Computed values

[PBE] tetragonal dimanganese boride (space group I4/mcm), (101)-oriented surface, 6.4 Å thick (remark: doubtful): electron work function = 4.5 eV
[PBE] plumbous chloride, tellurium on the chlorine site (Te_Cl) in a sheet, 12.5% Te doping (remark: doubtful): electron work function = 6.3 eV
[r2SCAN] hexagonal AuCu (space group P-6m2), (11-20)-oriented surface, 5.7 Å thick: electron work function = 4.9 eV
[PBE] Pt2Pd3 (space group C2/m), (100) surface, 12.1 Å film: electron work function = 5.1 eV
[LDA] ordered TiS0.5Se1.5, 2D slab (remark: doubtful): electron work function = 5.6 eV
[LDA] beta-tin-type InSb (space group I-4m2), (100) surface, 14.5 Å film: electron work function = 4.4 eV [measured: InSb (F-43m): work function 4.77 eV (300 K, photoelectric emission)]
[vdW-DF-cx] trigonal HfSeTe (space group P3m1), 2D slab, layer count 2 (remark: doubtful): electron work function = 5.0 eV
[WC] nickelous oxide, slab cut parallel to the (001) plane, ~8 Å thick, outermost Ni replaced by Mg: electron work function = 3.4 eV
[r2SCAN+D3(BJ)-ATM] tetragonal SnCuO2 (space group P4mm), 2D slab, 1-layer (remark: doubtful): electron work function = 5.3 eV
[PBEsol] MnFeGe2 (space group P21), (100) surface, 13.9 Å film: electron work function = 4.3 eV
[vdW-DF-cx] ZrGa3 (space group I4/mmm), (100) surface, 7.7 Å film: electron work function = 4.3 eV
[LDA] NiPd (space group R-3m), (11-20) surface, 6.6 Å film: electron work function = 4.9 eV
[PBEsol] trigonal Ni2In3 (space group P-3m1), (10-10)-oriented surface, 11.3 Å thick: electron work function = 4.5 eV
[LDA] cubic diruthenium phosphide (space group Fm-3m), (111)-oriented surface, 12.7 Å thick: electron work function = 5.0 eV
[r2SCAN] aluminium, slab cut parallel to the (0001) plane, ~12 Å thick, outermost Al replaced by In: electron work function = 3.7 eV
[PBE] trigonal PtNiCuAl2 (space group P3m1), (11-20)-oriented surface, 6.1 Å thick: electron work function = 4.4 eV